Calculated properties

3R-moly disulfide, Sc_{Mo} center, with the pure elements as reservoirs
functional: HSE06 hybrid DFT
remark: a hybrid suits this metal reservoir poorly; not checked against measurements
formation energy with Fermi level in mid gap: -0.18 eV
most stable charge with Fermi level in mid gap: -1 e
formation energy with Fermi level at valence band top (charge -1): 0.46 eV
formation energy with Fermi level at valence band top (charge -2): 1.16 eV
formation energy with Fermi level at valence band top (charge -3): 2.36 eV

zeta-diniobium pentoxide, Coᵢ center, with the pure elements as reservoirs
functional: HSE06 hybrid DFT
remark: a lower state may be missing; a hybrid suits this metal reservoir poorly; not checked against measurements
formation energy with Fermi level in mid gap: -2.68 eV
most stable charge with Fermi level in mid gap: 2 e
formation energy with Fermi level at valence band top (charge +4): -9.13 eV
formation energy with Fermi level at valence band top (charge +3): -8.45 eV
formation energy with Fermi level at valence band top (charge +2): -6.76 eV
formation energy with Fermi level at valence band top (charge +1): -3.13 eV

lead zirconate titanate 50/50 (space group No. 160), As_{O} center, on the 9b site with 1 Zr + 1 Ti + 1 Pb neighbours at a mean 2.19 Å, with the pure elements as reservoirs
functional: rev-vdW-DF2 with HSE06 band edges
remark: not checked against measurements
formation energy with Fermi level in mid gap: 5.97 eV
most stable charge with Fermi level in mid gap: 5 e

MgZn₇Se₈ (space group No. 216), S_{Se} center, an ordered alloy, on the 16e site with 3 Zn + 1 Mg neighbours at a mean 2.47 Å, with the pure elements as reservoirs
functional: rev-vdW-DF2 with HSE06 band edges
remark: not checked against measurements
formation energy with Fermi level in mid gap: -0.37 eV
most stable charge with Fermi level in mid gap: 0.00 e

Ga3AlP4 (space group P-43m), Re on Al's site, an ordered alloy, with the pure elements as reservoirs
functional: r²SCAN with HSE06 band edges
remark: not checked against measurements
formation energy with Fermi level in mid gap: 2.91 eV
most stable charge with Fermi level in mid gap: 0.00 e

orthorhombic strontium bismuth tantalum oxide (space group No. 36), Er_{Sr} center, with the pure elements as reservoirs
functional: rev-vdW-DF2 with HSE06 band edges
remark: the guest's 4f shell is frozen; not checked against measurements
formation energy with Fermi level in mid gap: -1.78 eV
most stable charge with Fermi level in mid gap: 1 e

luzonite Ga3AlAs4 (space group P-43m), Pd on Ga's site, an ordered alloy, with the pure elements as reservoirs
functional: HSE06 hybrid DFT
remark: a hybrid suits this metal reservoir poorly; not checked against measurements
formation energy with Fermi level in mid gap: 1.90 eV
most stable charge with Fermi level in mid gap: -1 e
formation energy with Fermi level at valence band top (charge +1): 1.86 eV
formation energy with Fermi level at valence band top (charge 0): 2.09 eV
formation energy with Fermi level at valence band top (charge -1): 2.74 eV
formation energy with Fermi level at valence band top (charge -2): 3.88 eV

MgZn₃Se₄ (space group No. 215), Cᵢ center, an ordered alloy, with the pure elements as reservoirs
functional: r²SCAN with HSE06 band edges
remark: a lower state may be missing; not checked against measurements
formation energy with Fermi level in mid gap: 5.32 eV
most stable charge with Fermi level in mid gap: 0.00 e

Zn₄SeS₃ (space group No. 215), B_{S} center, an ordered alloy, with the pure elements as reservoirs
functional: rev-vdW-DF2 with HSE06 band edges
remark: not checked against measurements
formation energy with Fermi level in mid gap: 5.50 eV
most stable charge with Fermi level in mid gap: -1 e

ScAl7N8 (space group Cm), Pd on Sc's site, an ordered alloy, with the pure elements as reservoirs
functional: rev-vdW-DF2 with HSE06 band edges
remark: not checked against measurements
formation energy with Fermi level in mid gap: 7.09 eV
most stable charge with Fermi level in mid gap: 0.00 e

InAl₃P₄ (space group No. 215), Coᵢ center, an ordered alloy, with the pure elements as reservoirs
functional: r²SCAN with HSE06 band edges
remark: a lower state may be missing; not checked against measurements
formation energy with Fermi level in mid gap: 1.52 eV
most stable charge with Fermi level in mid gap: 1 e

cubic boron monoarsenide (space group No. 216), Cd_{B} center, with the pure elements as reservoirs
functional: rev-vdW-DF2 with HSE06 band edges
remark: not converged with the cell's size; not checked against measurements
formation energy with Fermi level in mid gap: 3.61 eV
most stable charge with Fermi level in mid gap: -1 e